Calculated properties

compound	symmetry	method	calculated bandgap energy [eV]	measured
SnBa$_2$CsS$_4$Cl	P2$_1$/c, no. 14	HSE	3.77	SnBa2CsS4Cl (α, monoclinic): band gap 2.6 eV
YBiBr6	R3	HSE	4.49	-
CsScS2	P63/mmc	G0W0 with spin-orbit coupling	3.28	-
Ba$_2$H$_3$I	P$\bar{3}$m1, no. 164	r²SCAN	2.75	-
Al$_7$LiSi$_2$N$_{10}$	P2$_1$, no. 4	DD-r2SCANH	6.50	-
ZnPb$_2$TeO$_6$	R3m, no. 160	HSE	2.63	-
PdRu$_2$Hf$_3$	P$\bar{3}$m1, no. 164	r²SCAN	0.00	-
Be$_2$ZnBaO$_4$	P$\bar{6}$2c, no. 190	HSE	4.38	-
SnCdLi$_2$S$_4$	I$\bar{4}$2m, no. 121	HSE	2.99	SnCdLi2S4 (Pmn21): optical gap 3.26 eV (diffuse-reflectance spectroscopy)
CsHgScSe3	P21/m	HSE	1.96	-
Hg$_2$SCN	C2/m, no. 12	optB88-vdW	0.69	-
Cd$_2$PI	I$\bar{4}$2d, no. 122	evGW0	2.36	-
ZnMnCaP$_2$	P2$_1$/m, no. 11	HSE	1.22	-
ordered Sr$_{0.5}$Ca$_{0.5}$RhSi$_2$	Amm2, no. 38	r²SCAN	0.00	-
Y4PdAg3	Im-3m	r²SCAN	0.00	-
Ag₂BeTe₂	P4̄m2	HSE	0.85	-